First-principles data

## Sc₆O (P3̄1m, #162), -3% uniaxial strain along [0001]
r2SCAN results
mean atomic volume: 20.6 Å³ per atom

## NaGeAs (P6₃mc, #186)
r2SCAN results
mean atomic volume: 23.4 Å³ per atom

## Ag2HgSiSe4 (I-42m)
r2SCAN results
mean atomic volume: 25.9 Å³ per atom

## Hf₃BN₂ (Immm, #71), -1.5% biaxial strain in the (001) plane
CHGNet 0.3.0 (machine-learned potential) results
mean atomic volume: 12.3 Å³ per atom